Q: What does PBEsol give for Si: the Si(001) surface with 2 B, 1 P and 2 H added, and 2 Si removed, structure cd4748?
A: The ΔE vs. initial structure is -0.30 eV.